Simulation summary

MgMnScS4 (C2/c) by r2SCAN → field gradient Vzz (Mg) -0.36 ×10²¹ V/m², field gradient's asymmetry (Mg) 0.05, quadrupole coupling size (Mg) 1.76 MHz, highest NQR line (Mg) 0.526 MHz, field gradient Vzz (Mn) -0.66 ×10²¹ V/m², field gradient's asymmetry (Mn) 0.88
Ba4AuSb2 (R-3m) by r2SCAN+rVV10 → field gradient Vzz (Sb) 0.13 ×10²¹ V/m², field gradient's asymmetry (Sb) 0.00, quadrupole coupling size (Sb) 1.73 MHz, highest NQR line (Sb) 0.519 MHz
ZrCu6Zn6 (Immm) by r2SCAN → field gradient Vzz (Zr) 3.59 ×10²¹ V/m², field gradient's asymmetry (Zr) 0.29, quadrupole coupling size (Zr) 15.3 MHz, highest NQR line (Zr) 4.51 MHz
SrBe3O4 (P-62c) by r2SCAN → field gradient Vzz (Sr) -3.64 ×10²¹ V/m², field gradient's asymmetry (Sr) 0.00, quadrupole coupling size (Sr) 26.9 MHz, highest NQR line (Sr) 4.48 MHz
La10Si3Sb3 (P-62m) by r2SCAN → field gradient Vzz (Si) 1.81 ×10²¹ V/m², field gradient's asymmetry (Si) 0.87, field gradient Vzz (Sb) 6.69 ×10²¹ V/m², field gradient's asymmetry (Sb) 0.30, quadrupole coupling size (Sb) 87.8 MHz, highest NQR line (Sb) 25.9 MHz
La3Mg5Ag2 (P4/mbm) by r2SCAN → field gradient Vzz (Ag) -3.64 ×10²¹ V/m², field gradient's asymmetry (Ag) 0.64
SrLaRh4 (F-43m) by r2SCAN → field gradient Vzz (Sr) 0.00 ×10²¹ V/m², field gradient Vzz (La) 0.00 ×10²¹ V/m², field gradient Vzz (Rh) -5.46 ×10²¹ V/m², field gradient's asymmetry (Rh) 0.00
Ti4CNS2 (P-3m1) by r2SCAN → field gradient Vzz (C) 0.38 ×10²¹ V/m², field gradient's asymmetry (C) 0.00, field gradient Vzz (N) -0.10 ×10²¹ V/m², field gradient's asymmetry (N) 0.00, quadrupole coupling size (N) 0.051 MHz, highest NQR line (N) 0.038 MHz
Nb9Mo (P21/m) by r2SCAN → field gradient Vzz (Mo) 1.20 ×10²¹ V/m², field gradient's asymmetry (Mo) 0.35, quadrupole coupling size (Mo) 0.639 MHz, highest NQR line (Mo) 0.187 MHz
BaPtGa4 (Cmcm) by r2SCAN → field gradient Vzz (Ba) 5.80 ×10²¹ V/m², field gradient's asymmetry (Ba) 0.47, quadrupole coupling size (Ba) 33.1 MHz, highest NQR line (Ba) 17.1 MHz
CaMgGe2O6 (C2/c) by r2SCAN → field gradient Vzz (Ca) 3.18 ×10²¹ V/m², field gradient's asymmetry (Ca) 0.62, quadrupole coupling size (Ca) 3.13 MHz, highest NQR line (Ca) 0.645 MHz, field gradient Vzz (Mg) -0.164 ×10²¹ V/m², field gradient's asymmetry (Mg) 0.68
NaMoSbO5 (P21/c) by r2SCAN → field gradient Vzz (Na) 0.46 ×10²¹ V/m², field gradient's asymmetry (Na) 0.79, quadrupole coupling size (Na) 1.16 MHz, highest NQR line (Na) 0.637 MHz, field gradient Vzz (Mo) 3.28 ×10²¹ V/m², field gradient's asymmetry (Mo) 0.68